Computed values

Calculations on monoclinic HgCu₂SiTe₃Se in Cm, #8 with r2SCAN+rVV10 shifted to the HSE06 gap yield a refractive index at long wavelengths of 3.35, an electronic permittivity of 11.2, a refractive index at 589 nm of 3.87, a birefringence at long wavelengths of 0.169, a birefringence at 589 nm of 0.314 and an onset of direct absorption at 1 per μm of 0.91 eV.
Calculations on cubic double perovskite GaSr₂SbO₆ with r2SCAN shifted to the HSE06 gap yield a refractive index at long wavelengths of 1.91, an electronic permittivity of 3.66, a refractive index at 589 nm of 1.95, a Abbe number of 36, an onset of direct absorption at 1 per μm of 3.80 eV and a calculated onset above band gap of 0.84 eV.
Calculations on triclinic C₁₆H₁₂Cl₂O₂ in P1̄, #2 with r2SCAN+rVV10 shifted to the HSE06 gap yield a refractive index at long wavelengths of 1.78, an electronic permittivity of 3.19, a refractive index at 589 nm of 1.82, a birefringence at long wavelengths of 0.213, a birefringence at 589 nm of 0.242 and a Abbe number of 26.
With r2SCAN+rVV10 shifted to the HSE06 gap, we obtain for tetragonal CaTlRb₂Cl₅ in P4/mmm, #123 a refractive index at long wavelengths of 1.67, an electronic permittivity of 2.78, a refractive index at 589 nm of 1.70, a birefringence at long wavelengths of 0.022, a birefringence at 589 nm of 0.020 and a Abbe number of 30.
Calculations on monoclinic Cr₂MnNa₂O₆ in C2/m, #12 with r2SCAN+U shifted to the HSE06 gap yield a refractive index at long wavelengths of 2.07, an electronic permittivity of 4.27, a refractive index at 589 nm of 2.15, a birefringence at long wavelengths of 0.267, a birefringence at 589 nm of 0.315 and a Abbe number of 17.
Calculations on triclinic C₁₅H₁₃Br₄NO₄ in P1̄, #2 with r2SCAN+rVV10 shifted to the HSE06 gap yield a refractive index at long wavelengths of 1.85, an electronic permittivity of 3.41, a refractive index at 589 nm of 1.92, a birefringence at long wavelengths of 0.370, a birefringence at 589 nm of 0.469 and a Abbe number of 13.
With r2SCAN+rVV10 shifted to the HSE06 gap, we obtain for monoclinic PaLiCl₅ in C2/c, #15 a refractive index at long wavelengths of 1.67, an electronic permittivity of 2.78, a refractive index at 589 nm of 1.69, a birefringence at long wavelengths of 0.035, a birefringence at 589 nm of 0.038 and a Abbe number of 43.
With r2SCAN+rVV10 shifted to the HSE06 gap, we obtain for rhombohedral In₂PbBr₆ in R3, #146 a refractive index at long wavelengths of 2.15, an electronic permittivity of 4.63, a refractive index at 589 nm of 2.25, a birefringence at long wavelengths of 0.019, a birefringence at 589 nm of 0.024 and a Abbe number of 15.
Calculations on Sn2MoO6 in P321 with r2SCAN+U shifted to the HSE06 gap yield a refractive index at long wavelengths of 2.21, an electronic permittivity of 4.90, a refractive index at 589 nm of 2.31, a birefringence at long wavelengths of 0.138, a birefringence at 589 nm of 0.140 and an onset of direct absorption at 1 per μm of 1.81 eV.
Calculations on triclinic Eu₃K₉Si₁₂O₃₂F₂ in P1̄, #2 with r2SCAN shifted to the HSE06 gap yield a refractive index at long wavelengths of 1.51, an electronic permittivity of 2.28, a refractive index at 589 nm of 1.52, a birefringence at long wavelengths of 0.018, a birefringence at 589 nm of 0.020 and a Abbe number of 72.
With r2SCAN+rVV10 shifted to the HSE06 gap, we obtain for trigonal TaUPbS₆ in P3̄1c, #163 a refractive index at long wavelengths of 3.16, an electronic permittivity of 9.99, a refractive index at 589 nm of 4.16, a birefringence at long wavelengths of 0.094, a birefringence at 589 nm of 0.201 and an onset of direct absorption at 1 per μm of 1.42 eV.
Calculations on monoclinic PaCoBiO₅ in C2/c, #15 with r2SCAN+U shifted to the HSE06 gap yield a refractive index at long wavelengths of 2.20, an electronic permittivity of 4.83, a refractive index at 589 nm of 2.29, a birefringence at long wavelengths of 0.160, a birefringence at 589 nm of 0.174 and an onset of direct absorption at 1 per μm of 2.99 eV.
With r2SCAN+U+rVV10 shifted to the HSE06 gap, we obtain for cubic VCs₆Cl₈ in Fm3̄m, #225 a refractive index at long wavelengths of 1.57, an electronic permittivity of 2.47, a refractive index at 589 nm of 1.59, a Abbe number of 45, an onset of direct absorption at 1 per μm of 5.65 eV and a calculated onset above band gap of 2.48 eV.
With r2SCAN shifted to the HSE06 gap, we obtain for RbB3O5 in P212121 a refractive index at long wavelengths of 1.53, an electronic permittivity of 2.35, a refractive index at 589 nm of 1.54, a birefringence at long wavelengths of 0.059, a birefringence at 589 nm of 0.061 and a Abbe number of 84.
Calculations on CsRb2Sb2Br9 in P-3m1 with r2SCAN+rVV10 shifted to the HSE06 gap yield a refractive index at long wavelengths of 2.18, an electronic permittivity of 4.76, a refractive index at 589 nm of 2.45, a birefringence at long wavelengths of 0.015, a birefringence at 589 nm of 0.035 and an onset of direct absorption at 1 per μm of 2.37 eV.
Calculations on triclinic C₁₃H₁₄BClN₄O₄ in P1̄, #2 with r2SCAN+rVV10 shifted to the HSE06 gap yield a refractive index at long wavelengths of 1.74, an electronic permittivity of 3.03, a refractive index at 589 nm of 1.78, a birefringence at long wavelengths of 0.414, a birefringence at 589 nm of 0.470 and a Abbe number of 23.